Calculated properties

With DFT (PBEsol), we obtain for neutral Al on the Y site (AlY) (12-fold site) in Y3Co2Al9 (space group C2/m, monoclinic) (28-atom cell, from the pure elements) (remark: doubtful: it relaxed to a cell whose proportions differ from the given one's by over 8%) an energy of formation of 2.6 eV.
With HSE06 hybrid DFT, we obtain for the (010) surface of RuIrCo4 (space group Amm2) (5.2 Å film) a DOS within ~0.2 eV of EF of 0.246 states/eV per atom, a spin polarisation in the vicinity of the Fermi level of 5.07 % and a largest single-site spin moment (m_max) of 2.247 Bohr magnetons.